First-principles data

compound; symmetry; system; functional; remark; energy of formation [eV per atom]
ordered Mo₀.₅W₀.₅Al₅; P312; superlattice period 1 + 1; AM05; doubtful: it includes the strain energy of another functional's geometry; -0.20
CrFeCoRu; I-4m2; 1 + 1 superlattice; GGA-PBEsol; doubtful; 0.07
molybdenum aluminum ruthenium nitride (Mo₄AlRuN₂); P6̄m2; superlattice period 1 + 1; AM05; doubtful: it includes the strain energy of another functional's geometry; -0.36
cadmium mercury ruthenium phosphide (CdHgRu₄P₂); C2/m; superlattice period 2 + 2; GGA-PBEsol; -; -0.25
Th₂CuAgAsPO₂; Pm; superlattice period 2 + 2; HSE; doubtful: it includes the strain energy of another functional's geometry; -2.05
intermetallic TaVPd; P4mm; superlattice period 1 + 1; DFT-LDA; doubtful: it includes the strain energy of another functional's geometry; -0.18
intermetallic TaTiIr₁₀; Pmmm; superlattice period 1 + 1; r2SCAN-L; doubtful: it includes the strain energy of another functional's geometry; -0.44
intermetallic LiPdAu; P4̄m2; superlattice period 2 + 2; GGA-PBEsol; -; -0.26